compound & space group & theory & remark & formation energy [eV per atom] \\
\hline
Sr2Au2Bi & Immm & vdW-DF2 & doubtful: it includes the strain energy of another functional's geometry & -0.8 \\